According to HSE06, a near-interface C dangling bond (three C–Si back bonds) in model 2 of polar-face 4H-SiC/SiO2 after H addition (in the 4H-SiC, 0.9 Å away from interface 2 with SiO2, C face (000-1)) (remark: one site in one model; a lower structure may be missing; this method missed its lab check) has a dissociation energy for release of a free H atom, defect charge q = 0 in both initial and final states of 4.52 eV, a binding energy of H relative to the gas-phase atom (Fermi energy at the valence-band maximum of 4H-SiC, positive if favourable) of 4.52 eV, a binding energy relative to an isolated H atom with the Fermi level at midgap of 4H-SiC (positive = bound) of 4.52 eV and a binding energy with respect to free atomic hydrogen for a Fermi level at the 4H-SiC conduction-band edge (positive means favourable) of 3.16 eV.
According to HSE06, In on Si's site with added H near the interface of pseudomorphic Si0.75Ge0.25 on Si(001) (3.4 Å into the Si0.75Ge0.25 from interface 1) (remark: one site in one model; not checked against measurements) has a dissociation energy for release of a free H atom, defect charge q = 0 in both initial and final states of 2.22 eV, an Eb vs. free H atom (EF = EV of Si0.75Ge0.25, positive when bound) of 2.18 eV, a H removal energy referenced to the free atom at EF = (Ec + Ev)/2 of Si0.75Ge0.25 (positive if bound) of 1.73 eV and a hydrogen binding energy referenced to the isolated atom in the n-type limit (Fermi energy at the CBM of Si0.75Ge0.25, positive if favorable) of 1.27 eV.
According to HISS, N on O's site with added H near the interface of amorphous SiO2 on amorphous InGaZnO4 (6.3 Å into the amorphous InGaZnO4 from interface 2) (remark: one site in one model; includes a wider rearrangement of the stack; an unsure charge correction; not checked against measurements) has a dissociation energy for release of a free H atom, defect charge q = +2 in both initial and final states of 3.94 eV.
At the HISS level, Fe on Ga's site with added H near the interface of Al2O3 on GaN(0001) (3.4 Å into the GaN from interface 1, the Ga face, (0001), of GaN against Al2O3) (remark: one site in one model; the passivant doesn't stay bonded at the defect; its depth differs with its charge; not checked against measurements) shows a dissociation energy for release of a free H atom, defect charge q = +1 in both initial and final states of 3.75 eV and an Eb vs. free H atom (EF = EV of GaN, positive when bound) of 3.67 eV.
According to HSE06, C on O's site with added H near the interface of amorphous HfO2 on amorphous In2O3 (2.3 Å into the amorphous In2O3 from interface 1) (remark: one site in one model; includes a wider rearrangement of the stack; not checked against measurements) has a dissociation energy for release of a free H atom, defect charge q = +4 in both initial and final states of 1.72 eV.
According to r2SCAN, a •N≡Si2Ga dangling bond with an added H, near the interface of Si3N4 on polar-face Al0.25Ga0.75N (1.4 Å into the a-Si3N4 layer from interface 1 with the (0001) metal face of Al0.25Ga0.75N) (remark: one site in one model; a lower structure may be missing; not checked against measurements) has a H removal energy referenced to the free atom at EF = (Ec + Ev)/2 of Al0.25Ga0.75N (positive if bound) of 3.58 eV and a hydrogen binding energy referenced to the isolated atom in the n-type limit (Fermi energy at the CBM of Al0.25Ga0.75N, positive if favorable) of 2.13 eV.
At the HISS level, H-decorated P_Si near the interface of SiO2 on Si(001), interface model 3 (3.4 angstroms inside the silicon from interface 1) (remark: one site in one model; not checked against measurements) shows a dissociation energy for release of a free H atom, defect charge q = +1 in both initial and final states of 1.07 eV, a dissociation energy for release of a free H atom, defect charge q = 0 in both initial and final states of 2.33 eV, a BE relative to gas-phase atomic H (EF − EV = 0 in Si, positive = favorable binding) of 1.85 eV, an energy required to remove H as a free atom with EF at the center of the Si bandgap of 1.66 eV and an energy gained on binding a free hydrogen atom when the Fermi level lies at the conduction band minimum of silicon of 2.33 eV.
According to HISS, C_O + H near the interface of amorphous HfO2 on amorphous In3GaZn2O8 (0.5 Å into the a-In3GaZn2O8 from interface 1) (remark: one site in one model; includes a wider rearrangement of the stack; not checked against measurements) has a dissociation energy for release of a free H atom, defect charge q = +2 in both initial and final states of 1.74 eV, a dissociation energy for release of a free H atom, defect charge q = +1 in both initial and final states of 3.03 eV, a dissociation energy for release of a free H atom, defect charge q = 0 in both initial and final states of 3.48 eV and a binding energy of H relative to a free H atom (positive if bound), Fermi level at the CBM of amorphous In3GaZn2O8 of 3.20 eV.
At the HSE06 level, (V_O + H) near the interface of amorphous SiO2 with overlying orthorhombic Hf0.5Zr0.5O2(100) (5.7 Å into the a-SiO2 from interface 1) (remark: one site in one model; includes a wider rearrangement of the stack; not checked against measurements) shows a dissociation energy for release of a free H atom, defect charge q = +1 in both initial and final states of 3.02 eV and a binding energy (positive if bound) relative to a free H atom (Fermi level at mid-gap of orthorhombic Hf0.5Zr0.5O2) of 2.42 eV.
According to HISS, Si on Ga's site with added H near the interface of Si3N4 on the polar faces of GaN (3.3 Å into the GaN from interface 1, the Ga face, (0001), of GaN against Si3N4) (remark: one site in one model; the passivant doesn't stay bonded at the defect; its depth differs with its charge; not checked against measurements) has a dissociation energy for release of a free H atom, defect charge q = +1 in both initial and final states of 0.90 eV.
At the HSE06 level, an O dangling bond (backed by one Ge) with added H near the interface of GeO2 on Ge(111) (5.3 Å into the a-GeO2 from interface 2) (remark: one site in one model; a lower structure may be missing; not checked against measurements) shows a dissociation energy for release of a free H atom, defect charge q = 0 in both initial and final states of 5.41 eV, a BE relative to gas-phase atomic H (EF − EV = 0 in Ge, positive = favorable binding) of 4.80 eV, an energy required to remove H as a free atom with EF at the center of the Ge bandgap of 4.47 eV and an energy gained on binding a free hydrogen atom when the Fermi level lies at the conduction band minimum of germanium of 4.14 eV.